Calculated properties

* wurtzite GaN [P63mc], Cd substituting for Ga paired with As substituting for N, charge 0, spin 1/2, about Cs symmetry, nucleus: Ga with 3 N at 1.92 to 1.94 Å and 1 As at 2.28 Å, 2.28 Å from the atom with the most spin: hybrid DFT (HSE06) (remark: the isotropic part lacks core polarization) isotropic ⁶⁹Ga hyperfine coupling a -46.0 MHz, axial ⁶⁹Ga hyperfine coupling b (A∥ = a + 2b) 2.40 MHz